When a Ga atom (neighbours O at 1.78, 1.85 and 1.87 Å; nearest metal Zn at 2.81 Å; 1.7 Å from the defect) with the most spin in its sphere at an O vacancy (charge +1; the missing O was bonded to 2 In, 1 Ga and 1 Zn; nearest metals Ga at 1.7 Å, In at 2.4 Å, Zn at 2.6 Å, In at 2.8 Å and Zn at 3.2 Å) in amorphous InGaZnO4 is calculated with r2SCAN (remark: not checked against measurements; a learned potential made the glass; this method's Ga and In couplings were 30 to 70% too small in two measured radicals; the isotropic part lacks core polarization; this form is never the stable one in HSE06), the isotropic average Tr(A)/3 of the ⁶⁹Ga hyperfine tensor is 1581 MHz, the principal hyperfine parameter Aii(⁶⁹Ga), smallest by absolute value is 1519 MHz, the intermediate-magnitude principal value of the ⁶⁹Ga hyperfine tensor is 1520 MHz and the ⁶⁹Ga hyperfine principal value (largest in magnitude) is 1704 MHz.
When a Ga atom (neighbours O at 1.81, 1.83, 1.84 and 2.02 Å; nearest metal Ga at 2.88 Å; 4.67 Å from the defect) at an O vacancy holding one H (charge 0; as H on metal; the missing O was bonded to 3 Ga; nearest metals Ga at 1.8 Å, Ga at 2.0 Å, Ga at 2.6 Å, Ga at 2.7 Å and Ga at 3.0 Å) in Ga2O3 in the amorphous phase is calculated with LAK on r2SCAN geometries (remark: not checked against measurements; a learned potential made the glass; it may ionize in a larger cell; the isotropic part lacks core polarization; this form is never the stable one in HSE06), the isotropic average Tr(A)/3 of the ⁶⁹Ga hyperfine tensor is 165 MHz, the principal hyperfine parameter Aii(⁶⁹Ga), smallest by absolute value is 157 MHz, the intermediate-magnitude principal value of the ⁶⁹Ga hyperfine tensor is 158 MHz and the ⁶⁹Ga hyperfine principal value (largest in magnitude) is 180 MHz.
We ran HSE06 on r2SCAN geometries on a Ga atom (neighbours O at 1.89, 1.91, 1.92, 1.93 and 2.13 Å; nearest metal Zn at 2.78 Å; 4.65 Å from the defect) at an O vacancy (charge +1; the missing O was bonded to 3 Ga; nearest metals Ga at 1.8 Å, Ga at 2.0 Å, Ga at 2.3 Å, Ga at 3.2 Å and Ga at 3.7 Å) in non-crystalline Ga-Zn oxide of metal composition Ga:Zn = 5:1 (remark: not checked against measurements; a learned potential made the glass; this method's Ga and In couplings were 30 to 70% too small in two measured radicals; the isotropic part lacks core polarization; this form is never the stable one in HSE06) and found that its isotropic average Tr(A)/3 of the ⁶⁹Ga hyperfine tensor is 55.4 MHz, its principal hyperfine parameter Aii(⁶⁹Ga), smallest by absolute value is 52.8 MHz, its intermediate-magnitude principal value of the ⁶⁹Ga hyperfine tensor is 52.9 MHz and its ⁶⁹Ga hyperfine principal value (largest in magnitude) is 60.5 MHz.